With DD-RSH-CAM, we obtain for Er on Si's site in 4H-SiC [P63mc] (on the 2a site with 4 C neighbours at a mean 1.88 Å) a nearest-neighbor Er-C distance (charge state +1) of 2.21 angstrom, an Er displacement from the ideal lattice site, charge state +1 of 0.22 angstrom, a nearest-neighbor Er-C distance (charge state 0) of 2.19 angstrom, an Er displacement from the ideal lattice site, charge state 0 of 0.19 angstrom, a nearest-neighbor Er-C distance (charge state -1) of 2.21 angstrom and an Er displacement from the ideal lattice site, charge state -1 of 0.06 angstrom.